Computed values

La2AlTe [R-3m, rhombohedral]; LAK (remark: doubtful: it includes the strain energy of another functional's geometry); formation energy: -0.96 eV/atom
Pb6SSe3Te2 [P3m1]; LDA (remark: doubtful: it includes the strain energy of another functional's geometry); formation energy: -0.47 eV/atom
TiZn7 [Fm-3m, cubic]; SevenNet-0 (machine-learned potential); formation energy: -0.11 eV/atom
Zr2TaTe6 [C2/m, monoclinic]; OFR2 (remark: doubtful: it includes the strain energy of another functional's geometry); formation energy: -0.77 eV/atom
Y5Ti3N8 [R-3m, rhombohedral]; LDA (remark: doubtful: it includes the strain energy of another functional's geometry); formation energy: -1.99 eV/atom
MgCdSe2 [R-3m]; PBEsol+D3(BJ); formation energy: -0.86 eV/atom
CrCoAl [I4mm, tetragonal]; MACE-MPA-0 (machine-learned potential) (remark: doubtful: it relaxed to a cell whose proportions differ from the given one's by over 8%); formation energy: -0.18 eV/atom
ordered PbZnSe0.5Te1.5 [P3m1, trigonal]; LDA (remark: doubtful: it includes the strain energy of another functional's geometry); formation energy: -0.14 eV/atom
IrB2 [Pmmn, orthorhombic]; PBEsol; formation energy: -0.12 eV/atom
Co6VSi4 [P-6m2, hexagonal]; BEEF-vdW (remark: doubtful: it includes the strain energy of another functional's geometry); formation energy: -0.35 eV/atom
PdCo3GeSi3 [R3, rhombohedral]; r²SCAN; formation energy: -0.29 eV/atom
PbHgSe2 [Pmc21, orthorhombic]; PBEsol; formation energy: -0.24 eV/atom
TiMo2TaO8 [P-6m2]; HSE06 (remark: doubtful: it includes the strain energy of another functional's geometry); formation energy: -2.15 eV/atom
Ni2Co3RuSi4 [C2/m, monoclinic]; OFR2 (remark: doubtful: it includes the strain energy of another functional's geometry); formation energy: -0.42 eV/atom
PbSn2ZnTe4 [Pmm2, orthorhombic]; PBEsol; formation energy: -0.23 eV/atom
CaTiCl6 [R-3, rhombohedral]; SevenNet-l3i5 (machine-learned potential); formation energy: -1.85 eV/atom